Computed values

| Crystal | Symmetry | Case | Method | Density of electronic states g(E) within roughly 0.2 eV on either side of the Fermi level [states/eV per atom] |
|---|---|---|---|---|
| CaCuIn2 | Cmcm | at 1 GPa | PBEsol | 0.300 |